Simulation summary

We ran HISS on interstitial H in amorphous Sn-Zn oxide (Sn:Zn = 1:1) (155-atom sample no. 3) (remark: a learned potential made the glass; not checked against measurements) and found that its position of the (+1/-1) defect level below the bottom of the conduction band (energetically most favourable site for each charge, hydride centres only at -1) is -0.79 eV and its depth of the thermodynamic transition level ε(+1/-1) below the CBM, using the most stable site for each charge is 0.07 eV.

When hydrogen interstitial defect in amorphous In-W-Zn oxide of metal composition In:W:Zn = 3:1:2 (structure 5, 155 atoms per cell) is calculated with HSE06 (relaxed in HSE06) (remark: a learned potential made the glass; not checked against measurements; the RPA puts such levels lower in energy), the position of the (+1/-1) defect level below the bottom of the conduction band (energetically most favourable site for each charge, hydride centres only at -1) is -0.26 eV and the depth of the thermodynamic transition level ε(+1/-1) below the CBM, using the most stable site for each charge is 0.45 eV.

When amorphous indium zinc oxide (1:3 In:Zn) with one O replaced by F (at an O site with original bond lengths of 1.95, 2.00 and 2.03 Å (Zn–O) and 2.05 Å (In–O)) is calculated with HSE06 hybrid DFT (remark: a learned potential made the glass; not checked against measurements; one site in one model; one of its charges may have a lower form; includes a lasting rearrangement of the glass), the (+/-) CTL below the CBM is -1.61 eV.

We ran DD-PBE0 on O interstitial in low-density amorphous InGaZnO4 (5.53 g/cm³) (at a site where it rests at charge 0 as a peroxide ion, with O bonded to Zn at 2.00 Å, In at 2.16 Å, and O bonded to Zn at 2.06 Å, Zn at 2.11 Å, In at 2.28 Å) (remark: a learned potential made the glass; not checked against measurements, and a related check on crystals missed; a single hole may be bound too weakly; one site in one model; includes a lasting rearrangement of the glass) and found that its (-/2-) CTL below the CBM is 1.80 eV and its (-/2-) CTL above the VBM is 1.88 eV.